When tetragonal RhMgSrGe2 (I-4m2, no. 119) is calculated with DFT (r2SCAN), the colour CIELAB (L*) is 70, the colour CIELAB (a*) is -3, the colour CIELAB (b*) is -8 and the colour CIELAB (C*) is 8. When hexagonal Ga6YLa (P-6m2, no. 187) is calculated with DFT (r2SCAN), the colour CIELAB (L*) is 86, the colour CIELAB (a*) is -1, the colour CIELAB (b*) is 4 and the colour CIELAB (C*) is 4. We ran DFT (r2SCAN) on trigonal GaZn2Rh3 (P-3m1, no. 164) and found that its colour CIELAB (L*) is 76, its colour CIELAB (a*) is -1, its colour CIELAB (b*) is -1 and its colour CIELAB (C*) is 2. We ran DFT (r2SCAN) on rhombohedral Ni3La (R-3m, no. 166) and found that its colour CIELAB (L*) is 78, its colour CIELAB (a*) is 2, its colour CIELAB (b*) is -1 and its colour CIELAB (C*) is 3.